{"compound": "polar Pca2₁ Hf0.5Zr0.5O2 containing Ga on 6.25% of cation sites together with compensating O-site vacancies on 1.56% of O sites", "system": "fully relaxed Hf15Zr15Ga2O63 supercell, one special quasi-random structure", "method": "r²SCAN+rVV10", "effective number of nearest neighbors of O": 3.3, "mean bond distance of O to its bonded neighbours [Å]": 2.121}
{"compound": "polar Pca2₁ Hf0.5Zr0.5O2 containing Sc on 12.5% of cation sites together with compensating O-site vacancies on 3.12% of O sites", "system": "(111) film, 0% biaxial strain, one Hf14Zr14Sc4O62 SQS", "method": "r²SCAN+rVV10", "effective number of nearest neighbors of O": 3.4, "mean bond distance of O to its bonded neighbours [Å]": 2.134}
{"compound": "titanium-doped tetragonal-phase Hf0.5Zr0.5O2 (P42/nmc), doping level 37.5% of cation sites", "system": "fully relaxed Ti12Hf10Zr10O64 supercell, one special quasi-random structure", "method": "r²SCAN+rVV10", "remark": "the tetragonal cell is distorted, and is tetragonal only on average", "effective number of nearest neighbors of O": 2.8, "mean bond distance of O to its bonded neighbours [Å]": 2.038}
{"compound": "monoclinic Hf0.5Zr0.5O2, space group P21/c, doped with yttrium (12.5% of cation sites) and containing 3.12% compensating oxygen vacancies", "system": "coherent with the (001) plane of the polar phase at +2% biaxial strain, in its own most stable orientation, one SQS supercell (Hf14Zr14Y4O62)", "method": "r²SCAN+rVV10", "effective number of nearest neighbors of O": 3.4, "mean bond distance of O to its bonded neighbours [Å]": 2.140}
{"compound": "cerium-doped tetragonal-phase Hf0.5Zr0.5O2 (P42/nmc), doping level 6.25% of cation sites", "system": "coherent with the (111) plane of the polar phase at -2% biaxial strain, in its own most stable orientation, one SQS supercell (Hf15Zr15Ce2O64)", "method": "r²SCAN+rVV10", "remark": "the tetragonal cell is distorted, and is tetragonal only on average", "effective number of nearest neighbors of O": 3.2, "mean bond distance of O to its bonded neighbours [Å]": 2.138}
{"compound": "monoclinic HfO2 (P21/c) alloyed with La and Ta at 6.25% and 6.25% of the metal sites, respectively", "system": "fully relaxed Hf28La2Ta2O64 supercell, one special quasi-random structure", "method": "r²SCAN+rVV10", "effective number of nearest neighbors of O": 3.3, "mean bond distance of O to its bonded neighbours [Å]": 2.129}
{"compound": "wurtzite ZnO co-doped with Li (4.17% of cation sites) and Al (4.17% of cation sites)", "system": "fully relaxed Zn44Li2Al2O48 supercell, one special quasi-random structure", "method": "r²SCAN+rVV10", "effective number of nearest neighbors of O": 3.9, "mean bond distance of O to its bonded neighbours [Å]": 1.953}
{"compound": "ZrO2:Al,Si (P21/c monoclinic), Al on 6.25% and Si on 3.12% of cation sites, compensating vacancies on 1.56% of O sites", "system": "fully relaxed Zr29Al2SiO63 supercell, one special quasi-random structure", "method": "r²SCAN+rVV10", "remark": "the monoclinic phase is strongly distorted", "effective number of nearest neighbors of O": 3.1, "mean bond distance of O to its bonded neighbours [Å]": 2.082}
{"compound": "antipolar o-ZrO2 (Pbca) with 12.5% of cation sites occupied by Al and 12.5% by Nb", "system": "fully relaxed Zr24Al4Nb4O64 supercell, one special quasi-random structure", "method": "r²SCAN+rVV10", "effective number of nearest neighbors of O": 3.2, "mean bond distance of O to its bonded neighbours [Å]": 2.097}
{"compound": "monoclinic (P21/c) Hf0.5Zr0.5O2 with B on 6.25% of the cation sites and compensating vacancies on 1.56% of the O sites", "system": "stress-free, one quasi-random Hf15Zr15B2O63 cell", "method": "r²SCAN+rVV10", "effective number of nearest neighbors of O": 3.1, "mean bond distance of O to its bonded neighbours [Å]": 2.053}
{"compound": "polar orthorhombic (Pca21) Hf0.5Zr0.5O2 with Nb on 6.25% of the cation sites and N on 3.12% of the anion sites", "system": "stress-free, one quasi-random Hf15Zr15Nb2O62N2 cell", "method": "r²SCAN+rVV10", "effective number of nearest neighbors of O": 3.4, "mean bond distance of O to its bonded neighbours [Å]": 2.133, "effective number of nearest neighbors of N": 3.3, "mean bond distance of N to its bonded neighbours [Å]": 2.082}
{"compound": "polar Pca2₁ Hf0.5Zr0.5O2 containing La on 6.25% of cation sites together with compensating O-site vacancies on 1.56% of O sites", "system": "(001) film, +2% biaxial strain, one Hf15Zr15La2O63 SQS", "method": "r²SCAN+rVV10", "effective number of nearest neighbors of O": 3.2, "mean bond distance of O to its bonded neighbours [Å]": 2.152}
{"compound": "tetragonal P42/nmc Hf0.5Zr0.5O2 with Ba substituting 3.12% of the cation sites and charge-compensating vacancies on 1.56% of the O sites", "system": "coherent with the (001) plane of the polar phase at 0% biaxial strain, in its own most stable orientation, one SQS supercell (Zr16Hf15BaO63)", "method": "r²SCAN+rVV10", "remark": "the tetragonal cell is distorted, and is tetragonal only on average", "effective number of nearest neighbors of O": 3.3, "mean bond distance of O to its bonded neighbours [Å]": 2.143}
{"compound": "(In,Ta)-codoped ZrO2 in the non-polar Pbcn phase, with In on 6.25% and Ta on 6.25% of cation sites", "system": "fully relaxed Zr28In2Ta2O64 supercell, one special quasi-random structure", "method": "r²SCAN+rVV10", "effective number of nearest neighbors of O": 2.8, "mean bond distance of O to its bonded neighbours [Å]": 2.087}
{"compound": "antipolar o-ZrO2 (Pbca) with 3.12% of cation sites occupied by La and 3.12% by Ta", "system": "fully relaxed Zr30LaTaO64 supercell, one special quasi-random structure", "method": "r²SCAN+rVV10", "effective number of nearest neighbors of O": 3.4, "mean bond distance of O to its bonded neighbours [Å]": 2.147}
{"compound": "polar Pca2₁ Hf0.5Zr0.5O2 containing Ca on 6.25% of cation sites together with compensating O-site vacancies on 3.12% of O sites", "system": "(001) film, 0% biaxial strain, one Hf15Zr15Ca2O62 SQS", "method": "r²SCAN+rVV10", "effective number of nearest neighbors of O": 3.4, "mean bond distance of O to its bonded neighbours [Å]": 2.136}
{"compound": "orthorhombic antipolar Hf0.5Zr0.5O2 (space group No. 61, Pbca) containing yttrium on 6.25% of its cation sites and charge-balancing oxygen vacancies on 1.56% of its O sites", "system": "coherent with the (111) plane of the polar phase at +2% biaxial strain, in its own most stable orientation, one SQS supercell (Hf15Zr15Y2O63)", "method": "r²SCAN+rVV10", "effective number of nearest neighbors of O": 3.4, "mean bond distance of O to its bonded neighbours [Å]": 2.155}
{"compound": "ZrO2:La,Al (P21/c monoclinic), La on 3.12% and Al on 3.12% of cation sites, compensating vacancies on 1.56% of O sites", "system": "fully relaxed Zr30LaAlO63 supercell, one special quasi-random structure", "method": "r²SCAN+rVV10", "effective number of nearest neighbors of O": 3.4, "mean bond distance of O to its bonded neighbours [Å]": 2.135}
{"compound": "non-polar orthorhombic (Pbcn) HfO2 with La on 6.25% of the cation sites and Mo on 3.12% of the cation sites", "system": "stress-free, one quasi-random Hf29La2MoO64 cell", "method": "r²SCAN+rVV10", "effective number of nearest neighbors of O": 2.8, "mean bond distance of O to its bonded neighbours [Å]": 2.078}
{"compound": "HfO2:La,Al (P21/c monoclinic), La on 3.12% and Al on 3.12% of cation sites, compensating vacancies on 1.56% of O sites", "system": "fully relaxed Hf30LaAlO63 supercell, one special quasi-random structure", "method": "r²SCAN+rVV10", "effective number of nearest neighbors of O": 3.4, "mean bond distance of O to its bonded neighbours [Å]": 2.120}
{"compound": "antipolar orthorhombic ZrO2 (Pbca) with 6.25 cat.% Y, 3.12 cat.% Ge and charge-compensating oxygen vacancies (1.56% of O sites)", "system": "fully relaxed Zr29Y2GeO63 supercell, one special quasi-random structure", "method": "r²SCAN+rVV10", "effective number of nearest neighbors of O": 3.3, "mean bond distance of O to its bonded neighbours [Å]": 2.135}
{"compound": "niobium-doped tetragonal Hf0.5Zr0.5O2 (P42/nmc), 12.5% of cation sites occupied by Nb, with compensating vacancies on 3.12% of cation sites", "system": "fully relaxed Zr14Hf13Nb4O64 supercell, one special quasi-random structure", "method": "r²SCAN+rVV10", "remark": "the tetragonal cell is distorted, and is tetragonal only on average", "effective number of nearest neighbors of O": 3.1, "mean bond distance of O to its bonded neighbours [Å]": 2.113}
{"compound": "P42/nmc HfO2 containing 6.25 cation% La, 3.12 cation% Si and compensating vacancies on 1.56% of O sites", "system": "fully relaxed Hf29La2SiO63 supercell, one special quasi-random structure", "method": "r²SCAN+rVV10", "remark": "the tetragonal cell is distorted, and is tetragonal only on average", "effective number of nearest neighbors of O": 3.2, "mean bond distance of O to its bonded neighbours [Å]": 2.111}
{"compound": "antipolar orthorhombic (Pbca) HfO2 with Al on 6.25% of the cation sites, Sc on 6.25% of the cation sites and compensating vacancies on 3.12% of the O sites", "system": "stress-free, one quasi-random Hf28Al2Sc2O62 cell", "method": "r²SCAN+rVV10", "effective number of nearest neighbors of O": 3.3, "mean bond distance of O to its bonded neighbours [Å]": 2.106}